Formula, Space group, Case, Method, Remark, Result
monoclinic WNbS2Se2, Cm, "neutral S antisite on the Se site (S_Se) (site 1 of 4), relative to the pure elements, supercell of 24 atoms", vdW-DF3-opt1, doubtful: it includes the strain energy of another functional's geometry, defect formation enthalpy ΔHf -0.54 eV
CsCl-type PtSc, -, "(110)-oriented surface, 11.5 Å thick film", DFT (r2SCAN), -, average nearest-neighbor distance 2.772 Å; film thickness (nucleus to nucleus) 9.304 Å; closest atom–atom distance 2.672 Å